Formula & Symmetry & Case & Theory & Remark & Result \\
\hline
diamond-cubic Ge & Fd-3m & P on Ge's site next to P on Ge's site & r²SCAN & - & E(+2/+1) - E$_{VBM}$ 0.00 eV; E(+1/0) - E$_{VBM}$ 0.21 eV \\
rutile SnO$_{2}$ & - & complex of a vacant Sn site and an interstitial H atom & r²SCAN & v_Sn–H_i can rearrange into a lower defect; v_Sn(-4) may not be converged; v_Sn can rearrange into a lower defect & E$_{b}$ ($\mathrm{Va_{Sn}}^{-4}$ + $\mathrm{H_{i}}^{+1}$ ⇌ ($\mathrm{Va_{Sn}}$-$\mathrm{H_{i}}$)$^{-3}$, energy released on pairing) 3.38 eV \\
Na$_{2}$SrMg(PO$_{4}$)$_{2}$ & C2/c & (001)-oriented surface, top layer a half layer of Sr, then O & r²SCAN & - & outward relaxation of surface Sr atoms relative to the slab center -0.23 Å \\
Cu$_{2}$In$_{2}$TeS$_{3}$ & C2 & Mg dopant on an In site & HSE & - & E(0/-1) - E$_{VBM}$ 0.04 eV; E$_{CBM}$ - E(0/-1) 1.00 eV \\
SrNb$_{2}$O$_{4}$ & Pbcm & interstitial H atom & r²SCAN with HSE06 band edges & - & E(+1/-1) - E$_{VBM}$ 0.30 eV; E$_{CBM}$ - E(+1/-1) 1.60 eV \\
Bi3IrO7 & Cmcm & (001) surface, ending in Bi2O3 over 2 O & r²SCAN & - & workfunction 4.27 eV \\
Be$_{2}$Ge$_{2}$AsP$_{3}$ & C2 & Be antisite on the Ge site & r²SCAN with HSE06 band edges & further charges may be stable & E(0/-1) - E$_{VBM}$ 0.04 eV; E$_{CBM}$ - E(0/-1) 1.45 eV; E(-1/-2) - E$_{VBM}$ 0.14 eV; E$_{CBM}$ - E(-1/-2) 1.34 eV \\
Sr2MnNbO6 & I4/m & (110) surface, ending in Sr2O2 over O & r²SCAN & - & workfunction 1.77 eV \\
La3Ir3O11 & Pn-3 & - & r²SCAN & - & cohesion energy calculated with SO coupling 5.88 eV atom⁻¹ \\
wolframite-type ScNbO4 & P2/c & Ti on Nb's site & HSE & - & E(+3/+1) - E$_{VBM}$ 0.89 eV; E$_{CBM}$ - E(+3/+1) 4.32 eV; E(+1/-1) - E$_{VBM}$ 1.26 eV; E$_{CBM}$ - E(+1/-1) 3.94 eV \\
NbIrSn & F-43m & neutral Sn vacancy, Sn-rich & r²SCAN & - & defect formation energy 5.31 eV \\
CaMnF$_{6}$ & R$\bar{3}$ & (01$\bar{1}$2)-oriented surface, top layer F, then 2 F & r²SCAN+U & - & surface energy per unit area 0.36 J/m2 \\